r2SCAN+rVV10 with HSE06 band edges run on orthorhombic BaAg2SnSe4 (I222, #23), Ba-on-Sn antisite defect (remark: further charges may be stable) finished: transition level above valence band (0/-1) = 0.03 eV, transition level below conduction band (0/-1) = 0.83 eV, transition level above valence band (-1/-2) = 0.13 eV, transition level below conduction band (-1/-2) = 0.74 eV
DFT-HSE06 run on monoclinic NaBr·2H2O (P2_1/c, #14), vacant H site, Wyckoff position 4e at (0.37, 0.51, 0.24) finished: transition level above valence band (+1/0) = 1.66 eV, transition level below conduction band (+1/0) = 4.08 eV, transition level above valence band (0/-1) = 2.05 eV, transition level below conduction band (0/-1) = 3.69 eV
r2SCAN with HSE06 band edges run on Ag2CdO4 (I41/a), interstitial Cd (remark: further charges may be stable) finished: transition level above valence band (+2/0) = 1.58 eV, transition level below conduction band (+2/0) = 0.57 eV
DFT-HSE06 run on monoclinic Li2B6O9F2 (Cc, #9), Mg-for-Li substitution, Wyckoff site 4a, x = 0.08, y = 0.25, z = 0.17 finished: transition level above valence band (+1/-1) = 5.76 eV, transition level below conduction band (+1/-1) = 2.35 eV, transition level above valence band (-1/-3) = 7.36 eV, transition level below conduction band (-1/-3) = 0.75 eV
r2SCAN+rVV10 with HSE06 band edges run on orthorhombic Sr3In2P4 (Pnnm, #58), vacant Sr site, on the 4g position, fractional coordinates 0.29, 0.2, 0 (remark: further charges may be stable) finished: transition level above valence band (-1/-2) = 0.21 eV, transition level below conduction band (-1/-2) = 1.12 eV
DFT-HSE06 run on cubic Ba2GaNbO6 (Fm-3m, #225), K-for-Ba substitution (remark: further charges may be stable) finished: transition level above valence band (+1/-1) = 0.39 eV, transition level below conduction band (+1/-1) = 4.42 eV
r2SCAN with HSE06 band edges run on W2O3(PO4)2 (Pnma), interstitial O finished: transition level above valence band (+2/+1) = 1.07 eV, transition level below conduction band (+2/+1) = 2.89 eV, transition level above valence band (+1/0) = 2.12 eV, transition level below conduction band (+1/0) = 1.84 eV, transition level above valence band (0/-2) = 3.35 eV, transition level below conduction band (0/-2) = 0.61 eV
DD-RSH-CAM run on cubic Dy2O3, As-for-Dy substitution, Wyckoff site 8a, x = 0, y = 0, z = 0 (remark: 4f levels left out) finished: transition level above valence band (+2/0) = 3.33 eV, transition level below conduction band (+2/0) = 3.58 eV, transition level above valence band (0/-2) = 5.51 eV, transition level below conduction band (0/-2) = 1.40 eV